First-principles data

BEEF-vdW run on Ta4GaC3 [P6_3/mmc] (remark: doubtful: it includes the strain energy of another functional's geometry) finished: ΔH_f = -0.60 eV atom⁻¹
rev-vdW-DF2 run on In3Te4 [R-3m], Ir at the In position (site 2 of 2), 1 out of 12 finished: DOS near E_F (about ±0.4 eV) = 0.260 states/eV per atom
r2SCAN run on Pb2SO4F2 [C2/c], (001) surface plane, 16.4 Å thick layer finished: electron affinity = 1.66 eV
r2SCAN+rVV10 run on RhAuSn2 [P-3m1] finished: DOS near E_F (about ±0.2 eV) = 0.413 states/eV per atom, mean Fermi speed = 8.707 10⁵ m/s